DFT results

InGaO3 in R-3 (carriers: electrons) was studied in PBEsol, with HSE06's band energies, where its electron mobility μe along the most favorable axis, from full electron–phonon matrix elements equals 470 cm² V⁻¹ s⁻¹, its in-plane (basal) mobility of electrons in a uniaxial crystal equals 470 cm² V⁻¹ s⁻¹, its electron mobility along [001] (tetragonal) or [0001] (trigonal or hexagonal) equals 410 cm² V⁻¹ s⁻¹, its product of the electron mobility and the 3/2 power of the relative DOS effective mass equals 49 cm² V⁻¹ s⁻¹, its electron momentum relaxation time equals 60 fs and its absolute value of the Seebeck coefficient S at n = 10¹⁸ cm⁻³ (n-type, same model) equals 250 uV/K.

Within PBEsol, with HSE06's band energies, 3R-WSe₂ (carriers: electrons) (remark: not converged) is found to have an electron mobility μe along the most favorable axis, from full electron–phonon matrix elements of 920 cm² V⁻¹ s⁻¹, an in-plane (basal) mobility of electrons in a uniaxial crystal of 890 cm² V⁻¹ s⁻¹, an electron mobility along [001] (tetragonal) or [0001] (trigonal or hexagonal) of 920 cm² V⁻¹ s⁻¹, a product of the electron mobility and the 3/2 power of the relative DOS effective mass of 1000 cm² V⁻¹ s⁻¹ and an electron momentum relaxation time of 250 fs.

LiAlC in Pnma, #62 (carriers: electrons) was studied in PBEsol, with HSE06's band energies, where its electron mobility μe along the most favorable axis, from full electron–phonon matrix elements equals 1200 cm² V⁻¹ s⁻¹, its product of the electron mobility and the 3/2 power of the relative DOS effective mass equals 440 cm² V⁻¹ s⁻¹, its electron momentum relaxation time equals 190 fs, its absolute value of the Seebeck coefficient S at n = 10¹⁸ cm⁻³ (n-type, same model) equals 380 uV/K, its acoustic phonon contribution to electron resistivity (to the nearest 5%) equals 5 % and its HSE06 electron DOS effective mass equals 0.58 m_e.

Within PBEsol, with HSE06's band energies, ordered Ge₀.₇₅Si₀.₂₅O₂ in Immm, #71 (carriers: electrons) is found to have an electron mobility μe along the most favorable axis, from full electron–phonon matrix elements of 440 cm² V⁻¹ s⁻¹, a product of the electron mobility and the 3/2 power of the relative DOS effective mass of 64 cm² V⁻¹ s⁻¹, an electron momentum relaxation time of 66 fs, an absolute value of the Seebeck coefficient S at n = 10¹⁸ cm⁻³ (n-type, same model) of 290 uV/K, an acoustic phonon contribution to electron resistivity (to the nearest 5%) of 5 % and a HSE06 electron DOS effective mass of 0.32 m_e.